Calculated properties

Task: estimate the HISS + transition-state theory with a kT/h prefactor result for a 2Si+1Al-backed N dangling-bond trap near Si3N4 on polar-face Al0.25Ga0.75N (1.2 Å into the amorphous Si3N4 from interface 1, the metal face, (0001), of Al0.25Ga0.75N against Si3N4, total charge 0, reaction: N-H → bare N + H on a nearby anion) (remark: one path at one site in one model; not checked against measurements).
Answer: log10 of the zero-point-corrected forward rate per second (at 125 °C) 1.8, log10 of the zero-point-corrected forward rate per second (at 400 °C) 6.6, log10 of the zero-point-corrected reverse rate per second (at 125 °C) 2.0 and log10 of the zero-point-corrected reverse rate per second (at 400 °C) 6.7

Task: estimate the HISS + transition-state theory with a kT/h prefactor result for an O vacancy near the polar 4H-SiC/SiO2 interfaces (model 3) (0.6 Å into the amorphous SiO2 from interface 2, the C face, (000-1), of 4H-SiC against SiO2, total charge 0, reaction: Si-C + H2O → Si-OH + H-C) (remark: one path at one site in one model; the bonds that change differ from those named; may include a change elsewhere in the stack; not checked against measurements).
Answer: log10 of the zero-point-corrected forward rate per second (at 125 °C) -25.6, log10 of the zero-point-corrected forward rate per second (at 400 °C) -9.6, log10 of the zero-point-corrected reverse rate per second (at 125 °C) -28.0 and log10 of the zero-point-corrected reverse rate per second (at 400 °C) -11.1